First-principles data

Ag₂AlInTe₄ (space group P222₁), superlattice with a 2 + 2 repeat | r2SCAN | average distance d_avg from In to the 4 nearest atoms 2.810 Å
AlInPBr (space group Pm), superlattice with a 2 + 2 repeat | PBEsol | average distance d_avg from In to the 4 nearest atoms 2.720 Å | average distance d_avg from Al to the 4 nearest atoms 2.549 Å